compound & symmetry & system & functional & remark & result \\
\hline
diamond cubic Si & Fd-3m & vacancy of Si next to interstitial Li, charge +1, spin 1, about Cs symmetry, nucleus: Si with 3 Si at 2.32 to 2.36 Å and 1 Li at 2.54 Å, 4.26 Å from the atom with the most spin & DFT-HSE06 & the isotropic part lacks core polarization & isotropic hyperfine constant a(²⁹Si) -51.7 MHz; ²⁹Si dipolar hyperfine coupling T (A∥ = a_iso + 2T) -22.7 MHz \\
Ni substituting for Si at the metastable form of the coincidence interface of Si-terminated NiSi2(111) with N-terminated TiN(111) & - & single antisite per 0.88 nm², domain-matched 7:12 in surface cells, rotated 10.9°, residual strain of -2.8% and -2.8% in the TiN & DFT-r2SCAN & not checked against measurements; an idealized interface, with no sites tried inside the TiN; the clean interface may be only metastable & energy change on moving the solute from a substitutional site in bulk NiSi2 to the most stable segregation site 0.61 eV \\
a-HfO2 with OH coverage of 6.7 nm⁻² & - & N atom (bonded to 2 C, and to Hf of the surface) of intact adsorbed imidazole, surface coverage 0.84 nm⁻² & PBEsol ΔSCF on r²SCAN+rVV10 geometries & its lab check passed, but had no case like this; one small patch, and a learned potential made the glass & N 1s binding energy (referenced to the vacuum level of the adsorbate-free surface, calibrated to one measured line) 404.04 eV \\
(111) surface of TiN with a full oxygen overlayer where the next nitrogen layer would lie and hydrogen on every third oxygen atom & - & C atom (bonded to 3 H and Al; one of 3 alike) of intact adsorbed AlMe3, surface coverage 1.08 nm⁻² & r²SCAN on r²SCAN+rVV10 geometries & an idealized termination; the hole is probably overscreened in this small cell & net Bader charge of the core-ionized carbon atom, core-hole charge included -1.34 e; gain in QTAIM electron population of the adsorbate due to the core hole (exaggerates the charge transfer) 0.18 \\
polar orthorhombic (Pca21) Hf0.5Zr0.5O2 with Al on 3.12% of the cation sites, Ga on 3.12% of the cation sites and compensating vacancies on 1.56% of the O sites & - & stress-free, one quasi-random Hf15Zr15AlGaO63 cell, lowest unconstrained path found for polarization reversal in 32 formula units & DFT (LDA) & not checked against measurements & activation barrier for ferroelectric switching 32.1 meV per formula unit \\
the reaction CHCHCHCHCHCH* → CHCHCHCHCHC* + H* on Co(0001) & - & - & rev-vdW-DF2 & this method missed its lab check & forward activation barrier from the adsorbed reactant 0.46 eV \\
bare Ru(0001) surface & - & reaction Ru(tmm)(CO)3 → C7H5O3Ru* + H* (by C-H scission; Ru(tmm)(CO)3 = tricarbonyl(trimethylenemethane)ruthenium) at a full inhibitor layer of hexanethiol (bound by HexSH → C6H13S* + ½ H2; 5.7 per nm²), less one molecule per cell,, in-plane cell area 1.57 nm², pressure of the gas 10 Pa & transition-state theory on r²SCAN+rVV10 & not checked against measurements; with estimated vibrations & log10 of the attempt frequency for reaction from the adsorbed state in s⁻¹ at 250 °C 12.5; log10 of the surface reaction rate constant relative to the adsorbed state, k in s⁻¹, T = 250 °C 1.2 \\
RbAg5Se3 & P4/nbm, tetragonal & crystal structure from r2SCAN & LAK + Boltzmann transport with a constant mean free path & the same calculation in r2SCAN missed its lab check; its Fermi surface is small, so slight doping could change this greatly; a component's sign depends on the scattering that is assumed; so anisotropic that a polycrystal's value can lie far from the mean & low-field Hall coefficient R_0 for H ∥ a at T = 295 K -1890 ×10⁻¹⁰ m³/C; low-field ordinary Hall coefficient R_H at 295 K for B ∥ c -824 ×10⁻¹⁰ m³/C; low-field ordinary Hall constant at 295 K, averaged over field directions (positive if hole-like) -1530 ×10⁻¹⁰ m³/C \\
α-TeO2 & - & As_Te center & DFT-r2SCAN & - & net atomic charge of As from Bader analysis, defect charge state +1 2.76 e; net atomic charge of As from Bader analysis, defect charge state -1 1.87 e \\
one Ti atom on unsupported monolayer h-BN with a four-atom pore (one B and its three neighbours missing) & - & relaxed adsorption geometry & r²SCAN+rVV10 & this method missed its lab check & magnitude of z relative to the sheet midplane 0.44 Å \\
amorphous In-Zn oxide (In:Zn = 2:1) & - & In atom (neighbours O at 2.09, 2.13 and 2.15 Å; H at 2.02 Å; nearest metal Zn at 2.96 Å; 1.73 Å from the defect) with the most spin in its sphere at an O vacancy holding one H (charge 0; as H on metal; the missing O was bonded to 3 In; nearest metals In at 1.7 Å, Zn at 2.4 Å, In at 2.5 Å, Zn at 2.5 Å and Zn at 3.2 Å) & HSE06 on r²SCAN geometries & a learned potential made the glass; the structure isn't a minimum in HSE06; it may ionize in a larger cell; this form is never the stable one in HSE06 & spin-up minus spin-down s-electron count in the atomic PAW sphere 0.124 electrons; p-projected spin density integrated over the atomic PAW sphere 0.102 electrons; atomic d spin population ρ_d within the PAW radius 0.006 electrons \\
a single Ag adatom on Ni(111) & - & - & r²SCAN+rVV10 & this method missed its lab check on barriers & ΔE_hop, easy direction 0.057 eV \\
surface reaction HCl* + O* → OH* + Cl* on the Al/Ni-terminated NiAl(110) surface & - & - & harmonic transition-state theory on RPBE//rev-vdW-DF2 & - & log10 k_b (s⁻¹ per site, unit coverages) at 300 °C 7.8 \\
amorphous In-Ga-Zn oxide (In:Ga:Zn = 4:2:3) & - & Zn atom (bonded to 4 O; 3.89 Å from the defect) at interstitial H (charge -1; as H on metal; nearest metals In at 1.8 Å, In at 2.0 Å, Ga at 2.8 Å, Zn at 3.3 Å and Zn at 3.4 Å) & DFT-r2SCAN & not checked against measurements; a learned potential made the glass; usually not the lowest form at this charge; includes a lasting rearrangement of the glass; without the cell's charged background, about 0.2 eV higher per unit of positive charge; with the core hole its sign may differ & initial-state Zn 1s core-level binding energy shift relative to the Zn average in the defect-free film -0.02 eV; Zn 1s binding energy shift in the initial-state approximation, relative to the same atom without the defect -0.20 eV \\
rupture of the Zr–N linkage of ZrF3-NHZr(OH)3, a molecular model of the oxidised zirconium nitride surface, by the F⁻ anion in aqueous medium & - & 3 additional explicit waters, etchant concentration 1 mol/L, via initial coordination of the entering group to the metal & ωB97M-V/SMD//B3LYP-D4 & this method missed its lab check; the change with temperature is unreliable; the metal has fewer neighbors than in many solids, so may react far more easily than its film; the metal may hold too few waters; ωB97M-V's barriers on metals are below measured ones; forms with a further bridge, which can be much lower, were left out & free energy of activation ΔG_act (80 °C, max. rise from reactants or any prior minimum) 86.1 kJ/mol; log10 of the per-bond transition state theory rate in s⁻¹ at 80 °C in 1 M etchant 0.1 \\
TaCl5 adsorbed on the clean, buckled-dimer Ge(100)-p(2×2) surface & - & undissociated, 0.78 molecules/nm² & r²SCAN+rVV10 & - & minimum Ta-Ge distance between adsorbate Ta and surface Ge 2.73 Å; minimum Cl-Ge distance between adsorbate Cl and surface Ge 2.37 Å; largest Ta-Cl bond length change, adsorbed minus free molecule 0.403 Å \\
an isolated pair of neutral He and Be atoms & - & lowest electronic state found, positive if the Be end is positive & scalar-relativistic r²SCAN & - & dipole moment at a separation of 0.25 Å -1.23 D; dipole moment at a separation of 0.3 Å -1.59 D; dipole moment at a separation of 0.35 Å -1.92 D; dipole moment at a separation of 0.4 Å -2.23 D; dipole moment at a separation of 0.45 Å -2.51 D; dipole moment at a separation of 0.5 Å -2.77 D \\
reaction N2* → 2 N* on Al-terminated θ-CuAl2(001) & - & - & r²SCAN+rVV10//rev-vdW-DF2 & the same calculation in rev-vdW-DF2 missed its lab check; the surface itself rearranges & forward activation barrier from the adsorbed reactant 0.66 eV \\
amorphous In-Zn mixed oxide with a molar In-to-Zn ratio of 1:5 & - & O atom (bonded to 4 Zn; 2.98 Å from the defect) at interstitial H (charge +1; as a hydroxyl; nearest metals Zn at 2.5 Å, Zn at 2.5 Å, Zn at 2.6 Å, Zn at 2.7 Å and Zn at 2.8 Å) & LAK on r²SCAN geometries & such values missed their lab check; a learned potential made the glass; includes a lasting rearrangement of the glass; the sign means little, as η is near 1 & ¹⁷O quadrupole coupling constant (C_Q) 1.78 MHz \\
clean C54-TiSi2(001) & - & reaction HfCp(NMe2)3 → Hf(C5H5)(NMe2)2* + NMe2* (HfCp(NMe2)3 = (cyclopentadienyl)tris(dimethylamido)hafnium), 1.57 nm² surface unit cell & RPBE//r²SCAN+rVV10 & r2SCAN+rVV10 missed its lab check on barriers; a higher saddle may lie on the way; other bonds change too; the slab has a lower form & ΔE_TS (vs. separated reactants) 0.72 eV; largest barrier from a minimum on the path itself 0.07 eV \\
selenium–strontium neutral-atom pair in isolation & - & lowest-lying electronic state obtained & scalar-relativistic r²SCAN & - & highest occupied orbital eigenvalue ε_H at 0.3 Å -4.91 eV; highest occupied orbital eigenvalue ε_H at 0.35 Å -3.92 eV; highest occupied orbital eigenvalue ε_H at 0.4 Å -3.66 eV; highest occupied orbital eigenvalue ε_H at 0.45 Å -4.48 eV; highest occupied orbital eigenvalue ε_H at 0.5 Å -5.10 eV; highest occupied orbital eigenvalue ε_H at 0.6 Å -4.27 eV \\
reaction Ir(acac)(CO)2* → Ir(acac)(CO)* + CO* on Si-terminated IrSi(011) (axes b < a < c) precovered with 6.4 Cl per nm² & - & 1.57 nm² cell, acac: acetylacetonate & harmonic transition-state theory on RPBE//rev-vdW-DF2 & the surface itself rearranges; the layer rearranges into a higher form than its reference, and a lower one may exist; may be too fast, as any rise to the separated fragments isn't counted & log10 of the reactive sticking coefficient at 300 °C, neglecting site blocking by the layer -25.4 \\
Si44N62H26 model of a-SiN:H with 20% hydrogen content & - & one NO molecule & transition-state theory on rev-vdW-DF2 on r²SCAN+rVV10 geometries & not checked against measurements; the glass is a bond-switching model; the search can miss sites where the gas takes an electron or reacts; for the intact gas, which may also react with the glass; uncertain by an order of magnitude or more; a real film may be far more permeable; in some cells the gas is partly an ion, which semilocal DFT favours, or the gas reacts beyond the saddle, or some of the gas's spin passes to the glass & decadic logarithm of the gas permeability coefficient in mol/(m s Pa), low-concentration limit, 25 °C, median of 5 model cells -47.2; decadic logarithm of the gas permeability coefficient in mol/(m s Pa), low-concentration limit, 200 °C, median of 5 model cells -35.7; decadic logarithm of the gas permeability coefficient in mol/(m s Pa), low-concentration limit, 400 °C, median of 5 model cells -29.8 \\
amorphous In-Ga mixed oxide with a molar In-to-Ga ratio of 2:1 & - & In atom (neighbours O at 2.07, 2.08, 2.14, 2.28 and 2.29 Å; nearest metal In at 3.04 Å; 2.19 Å from the defect) at an O vacancy (charge +1; the missing O was bonded to 4 In; nearest metals In at 2.1 Å, In at 2.2 Å, In at 2.4 Å, In at 2.5 Å and Ga at 3.4 Å) & LAK on r²SCAN geometries & a learned potential made the glass; it may ionize in a larger cell; this form is never the stable one in HSE06 & spin-up minus spin-down s-electron count in the atomic PAW sphere 0.022 electrons; p-projected spin density integrated over the atomic PAW sphere 0.017 electrons; atomic d spin population ρ_d within the PAW radius 0.006 electrons \\